- titanium(IV) sulfide [P63/mmc, no. 194]: PBEsol+DMFT largest persistent d-electron local moment in the paramagnet 0.063 μ_B, largest equal-time local magnetic moment of any d shell 1.453 μ_B, mass enhancement m*/m 1.055
- bismuth oxytelluride [I4/mmm, no. 139], +2.4% equibiaxial strain in (100), other strain components zero: r2SCAN meta-GGA nearest-neighbor distance averaged over all atoms 2.584 Å, min. O–1NN distance 2.352 Å, longest O–neighbour distance in the first coordination sphere 2.377 Å
- Sb2SSe2 [R3m, no. 160]: r2SCAN+D3(BJ) hole effective mass (harmonic mean over directions) 0.699 m₀
- rhombohedral BaTiO3 [R3m]: GW (G0W0 from PBE) theoretical Eg (direct) 4.496 eV [lab value: BaTiO3 (tetragonal, P4mm): smallest direct gap 3.05 eV (single crystal, 298 K, from k^2 extrapolation, optical absorption edge)]
- Nb-Co-Ir compound Nb2CoIr [Pmn21, no. 31]: MS-B86bl DOS near EF (about ±0.2 eV) 0.561 states/eV per atom
- In2CdSiO6 [R3, no. 146], R3 configuration, 65% heteroatomic pairs: r2SCAN meta-GGA volume per atom 11.1 A^3/atom
- Pb2Cd2BeSe5 (lead cadmium beryllium selenide) [Cm, no. 8]: DFT (PBEsol) theoretical Eg (direct) 1.317 eV
- La2Co3RuGe4 (lanthanum cobalt ruthenium germanide) [P-4m2, no. 115]: PET-OMat-S (machine-learned potential) B0 106 GPa
- IrCr2BiO8 (iridium chromium bismuth oxide) [Cmmm, no. 65]: DFT-LDA (remark: doubtful: it includes the strain energy of another functional's geometry) enthalpy of formation -1.65 eV atom⁻¹
- Ti-Ag-Al compound TiAg2Al5 [I4/mmm, no. 139]: r2SCAN meta-GGA theoretical band gap 0.00 eV
- CoNaCs2C6N6 [Fm-3m, no. 225]: DFT-LDA hole effective mass (harmonic mean over directions) 5.023 m₀
- Pd-Cu compound Pd3Cu7 [C2/m, no. 12], uniaxially strained by +2.4% along [001]: r2SCAN meta-GGA longest Cu–neighbour distance in the first coordination sphere 2.723 Å, average strain perpendicular to the loading direction -0.803 %
- NaIF [I4/mmm, no. 139]: SCAN (remark: doubtful: it includes the strain energy of another functional's geometry) enthalpy of formation -1.80 eV atom⁻¹
- HfVS3Se [Pm]: r2SCAN meta-GGA DOS near EF (about ±0.2 eV) 0.301 states/eV per atom, near-EF spin polarization 76.58 %, largest on-site spin moment 1.270 μ_B
- Cr5Se4 [I4/m]: DFT (PBEsol) enthalpy of formation -0.27 eV atom⁻¹
- Gd-Pd-Al compound GdPd2Al3 [P6/mmm, no. 191]: DFT (PBEsol) DOS near EF (about ±0.2 eV) 0.467 states/eV per atom, near-EF spin polarization -9.18 %, largest on-site spin moment 7.017 μ_B
- rhombohedral dysprosium oxide fluoride: DFT (PBEsol) volume per atom 13.0 A^3/atom
- Hf3Mn2Pd [P4/mmm], +2% biaxial strain in the (110) plane, other dimensions held: SevenNet-0 (machine-learned potential) E_strain 13.17 meV/atom, mean in-plane stress (negative in compression) 6.184 GPa
- CsCaP (cesium calcium phosphide) [P4/nmm, no. 129]: DFT-LDA θD from elastic constants 204.2 K
- ordered RuSi0.5Ge0.5 [P21, no. 4]: DFT (PBEsol) enthalpy of formation -0.50 eV atom⁻¹
- CSe2 [P42/mnm]: B3LYP theoretical Eg (direct) 3.333 eV
- C6H12As2O8 [P-1, no. 2]: rVV10 volume per atom 11.1 A^3/atom
- Mg3Cd2HgSe6 (magnesium cadmium mercury selenide) [P3m1, no. 156]: MACE-MPA-0 (machine-learned potential) volume per atom 28.8 A^3/atom
- HfO2 [Pbcn], +1.5% uniaxial strain along [001]: HSE06 hybrid DFT average electron effective mass 0.92 m₀
- urea (CH4N2O), pressurized to 6 GPa: HISS average electron effective mass 0.78 m₀
- Ga2CaPo4 [I422, no. 97]: PET-MAD-S 1.6 (machine-learned potential) enthalpy of formation -0.58 eV atom⁻¹
- C14H8N2 [P21, no. 4], pressurized to 3 GPa: PBEsol+D3(BJ) (remark: doubtful: this method may have relaxed the cell to another structure than the given one) hole effective mass (harmonic mean over directions) 1.860 m₀
- CaCe2O4 [Fd-3m]: MACE-MPA-0+D3(BJ) (machine-learned potential) Hill-averaged shear modulus GH 27.71 GPa, Hill-averaged Young's modulus 75.91 GPa, stiffness matrix element C11 129.4 GPa, stiffness matrix element C12 80.90 GPa, stiffness matrix element C44 30.28 GPa, isotropic Poisson ratio (VRH) 0.370
- Y-Cu-Al compound Y5Cu4Al [P4/mmm, no. 123]: DFT (PBEsol) enthalpy of formation -0.26 eV atom⁻¹
- Ti-Ag-Au-Ga compound Ti8AgAuGa6 [I4/mmm, no. 139]: mBEEF DOS near EF (about ±0.4 eV) 0.754 states/eV per atom
- Ba3Ni2O6 (barium nickel oxide) [I4/mmm, no. 139]: r2SCAN meta-GGA volume per atom 14.9 A^3/atom
- TiNbC (titanium niobium carbide) [P3m1, no. 156], P3m1 configuration, 50% heteroatomic pairs: vdW-DF-cx DOS near EF (about ±0.4 eV) 0.805 states/eV per atom